| Compound | Space group | Case | Functional | Remark | Result |
|---|---|---|---|---|---|
| BaCuSi | P2$_1$3, No. 198 | neutral Si monovacancy, 24-atom cell | r²SCAN+SOC | - | DOS within ~0.4 eV of E$_F$ 0.488 states/eV per atom |
| Tl4STe | P-1 | - | r²SCAN | - | volume per atom 34.1 Å³ per atom |
| Hf2Zr2SnS10 | C2/m | sheet, 2 layers | r²SCAN | - | electron affinity χ 5.56 eV |
| HfCoNi$_3$Ga$_3$ | I2$_1$2$_1$2$_1$, No. 24 | - | r²SCAN | - | reflectance at 589 nm 45.57 %; n at 589 nm 3.173; absorption index k at 589 nm 2.430; n at 193 nm 1.702; absorption index k at 193 nm 2.333 |
| In$_3$Ga$_2$As$_3$Sb$_2$ | Imm2, No. 44 | - | HISS | - | calculated band gap 0.47 eV |
| Cs4RuO4 | I4/m | N substituting for O, 1 in 16 | BEEF-vdW | not the ground state | net spin magnetization integrated over the cell 7 μB; largest atomic spin magnetic moment 1.300 μB |
| InNiO$_3$ | R3c, No. 161 | - | PBEsol+DMFT | - | highest long-lived on-site d-electron moment in the paramagnetic (PM) phase 0.710 μB; max. d-shell μ$_{inst}$ 1.407 μB |
| Pd$_5$Ni | R32, No. 155 | - | HSE | - | DOS within ~0.2 eV of E$_F$ 0.698 states/eV per atom; spin polarisation near the Fermi level -71.77 %; largest atomic spin magnetic moment 1.244 μB |
| Ba$_2$PtCuSb$_2$ | P$\bar{6}$m2, No. 187 | Sn-on-Sb substitution (next to 3 Pt), 1 in 8 | BLYP | doubtful: it includes the strain energy of another functional's geometry | substitution energy 0.72 eV |
| CsRbHCl | R3m, No. 160 | neutral H monovacancy, 28-atom cell | optB88-vdW | - | net spin magnetization integrated over the cell 1 μB; largest atomic spin magnetic moment 0.129 μB |
| SrY2Te4 | P2/m | neutral Sr vacancy, 28-atom cell, from the pure elements | GGA-PBEsol | - | defect formation energy 4.72 eV |
| TlHgAsS$_3$ | Cmce, No. 64 | Cd-on-Tl substitution, 25% Cd | GGA-PBEsol | doubtful | net spin magnetization integrated over the cell 0.110 μB; largest atomic spin magnetic moment 0.032 μB |
| Yb$_5$Si$_3$ | P6$_3$/mcm, No. 193 | (10$\bar{1}$1)-oriented surface, 11.9 Å film | r²SCAN | doubtful | DOS within ~0.2 eV of E$_F$ 4.667 states/eV per atom |
| Y$_2$ScGe$_2$ | P4/mbm, No. 127 | - | LDA | doubtful: it includes the strain energy of another functional's geometry | formation energy -0.90 eV per atom |
| PtGaAl4 | I41/amd | (110) surface, 4.2 Å film | r²SCAN+SOC | - | DOS within ~0.2 eV of E$_F$ 0.362 states/eV per atom |
| Cd$_5$Zn$_3$Se$_6$Te$_2$ | R3m, No. 160 | neutral Cd-on-Te antisite (next to 4 Cd), 48-atom cell | HSE | - | average nearest-neighbor outward relaxation at the defect site -0.018 Å; maximum host-atom displacement Δr$_{max}$ 0.710 Å |